Task: estimate the HSE06 result for substitutional P on the C site neighboring substitutional Ti on the Si site in 4H-SiC in P63mc (4H polytype, charge 0, spin 1/2, on the quasi-cubic site of C and the quasi-cubic site of Si, about Cs symmetry, nucleus: Ti with 4 C at 1.97 to 2.40 Å, 1 P at 2.36 Å and 1 Si at 2.63 Å, part of the defect and with the most spin) (remark: transition-metal guests' couplings missed their lab check; not fully relaxed; much of the isotropic part may be the PAW potential's error; the orbital term is left out, and may be large).
Answer: principal ⁴⁷Ti hyperfine value (smallest in size) 17.8 MHz, principal ⁴⁷Ti hyperfine value (middle in size) 18.0 MHz, principal ⁴⁷Ti hyperfine value (largest in size) 52.0 MHz and core-polarization part of the isotropic ⁴⁷Ti hyperfine coupling 40.6 MHz

Q: What does HSE06 give for substitutional F on the O site neighboring substitutional N on the O site in anatase TiO2 (charge +1, spin 1/2, about Cs symmetry, nucleus: Ti with 4 O at 1.81 to 1.98 Å, 1 N at 2.05 Å and 1 F at 2.12 Å, 2.05 Å from the atom with the most spin) (remark: this charge is never the stable one)?
A: The principal ⁴⁷Ti hyperfine value (smallest in size) is 4.08 MHz, the principal ⁴⁷Ti hyperfine value (middle in size) is 4.99 MHz, the principal ⁴⁷Ti hyperfine value (largest in size) is 5.90 MHz and the core-polarization part of the isotropic ⁴⁷Ti hyperfine coupling is -0.17 MHz.